Q: What does hybrid DFT (HSE06) give for the v(Sn) defect in rutile SnO2 (charge -2, spin 1, about Ci symmetry, nucleus: Sn with 6 O at 2.06 to 2.08 Å, 3.57 Å from the atom with the most spin, mean of 2 alike) (remark: this charge is never the stable one; the isotropic part lacks core polarization)?
A: The a_iso(¹¹⁹Sn) is 11.5 MHz and the A_dip(¹¹⁹Sn) (A∥ = A_iso + 2A_dip) is -0.42 MHz.